DFT results

Crystal  Symmetry  System  Functional  Result
Mn2Al3Si2  Cm  neutral Al vacancy (site 3 of 3), 35-atom cell  r2SCAN meta-GGA  density of states within about 0.4 eV of the Fermi level 0.427 states/eV per atom; spin polarisation near the Fermi level -10.49 %; net spin moment of the cell 4.062 μB; largest spin moment on one atom 2.818 μB
Sr2Au4Ga3Al  C222  indium dopant on a gold site (In_Au) (site 3 of 3), 1 out of 12  DFT (PBEsol)  density of states within about 0.4 eV of the Fermi level 0.419 states/eV per atom
Pd3Cu5  Cmmm  neutral copper vacancy defect (Vac_Cu) (site 2 of 3), 32-atom host supercell  r2SCAN+D3(BJ)  density of states within about 0.4 eV of the Fermi level 0.491 states/eV per atom
BaPd2Al9  P6/mmm  platinum dopant on a palladium site (Pt_Pd), 1 out of 4  DFT-LDA  density of states within about 0.4 eV of the Fermi level 0.357 states/eV per atom